Computed values

Y2Ga3Ge3 (Amm2); r2SCAN+rVV10; spin polarization P of the electric current (P < 0 for minority spin): 0.0 %; RMS Fermi velocity vF,rms: 7.02 10⁵ m/s; smallest unscreened plasma frequency for any polarisation direction: 3.19 eV; resistivity–mean free path product: 14.9 10⁻¹⁶ Ω m²; ρλ along the best axis: 10.5 10⁻¹⁶ Ω m²; ρλ figure of merit along the least favorable axis: 30.1 10⁻¹⁶ Ω m²
W2Tc2Al11 (P-1); r²SCAN; spin polarization P of the electric current (P < 0 for minority spin): 0.0 %; smallest unscreened plasma frequency for any polarisation direction: 1.27 eV; ωp (maximum over directions): 2.57 eV; resistivity–mean free path product: 59.7 10⁻¹⁶ Ω m²; ρλ along the best axis: 35.3 10⁻¹⁶ Ω m²; ρλ figure of merit along the least favorable axis: 102.2 10⁻¹⁶ Ω m²